formula & symmetry & functional & result \\
\hline
Li2CuNbS4 & P31 & r2SCAN with independent particles and HSE06's gap, at long wavelengths & zero-frequency birefringence at the independent-particle level 0.019; n(0) (IPA) 2.12 \\
RbSnAs & P63mc & r2SCAN+rVV10 with independent particles and r2SCAN+rVV10's gap, at long wavelengths & zero-frequency birefringence at the independent-particle level 0.336; n(0) (IPA) 3.11 \\
Hg$_3$SnF$_6$ & Pa$\bar{3}$ & r2SCAN with independent particles and HSE06's gap, at long wavelengths & zero-frequency birefringence at the independent-particle level 0.000 \\
BaAsS$_3$ & P2$_1$/c & r2SCAN with independent particles and HSE06's gap, at long wavelengths & zero-frequency birefringence at the independent-particle level 0.064; n(0) (IPA) 2.25 \\
CaInBrCl$_2$ & Cmcm & r2SCAN+rVV10 with independent particles and HSE06's gap, at long wavelengths & zero-frequency birefringence at the independent-particle level 0.057; n(0) (IPA) 1.98 \\
Mg$_2$ZnBN$_3$ & P$\bar{6}$m2 & r2SCAN+rVV10 with independent particles and HSE06's gap, at long wavelengths & zero-frequency birefringence at the independent-particle level 0.062; n(0) (IPA) 2.03 \\
ordered Ba$_{0.2}$Sr$_{0.8}$O & I4/mmm & r2SCAN+rVV10 with independent particles and HSE06's gap, at long wavelengths & zero-frequency birefringence at the independent-particle level 0.002; n(0) (IPA) 1.85 \\
ordered Mg$_{0.5}$Cd$_{0.5}$SiSe$_3$ & C2 & r2SCAN with independent particles and HSE06's gap, at long wavelengths & zero-frequency birefringence at the independent-particle level 0.091; n(0) (IPA) 2.34 \\
CuN$_3$ & I4$_1$/amd & r2SCAN with independent particles and HSE06's gap, at long wavelengths & zero-frequency birefringence at the independent-particle level 1.064; n(0) (IPA) 2.34 \\
NaNbMoO$_6$ & R3 & r2SCAN with independent particles and HSE06's gap, at long wavelengths & zero-frequency birefringence at the independent-particle level 0.178; n(0) (IPA) 2.24 \\
MgAsS$_3$ & C2/m & r2SCAN with independent particles and HSE06's gap, at long wavelengths & zero-frequency birefringence at the independent-particle level 0.321; n(0) (IPA) 2.35 \\
SrZn$_3$ZrN$_4$ & P4$_2$/m & r2SCAN with independent particles and HSE06's gap, at long wavelengths & zero-frequency birefringence at the independent-particle level 0.060; n(0) (IPA) 2.49 \\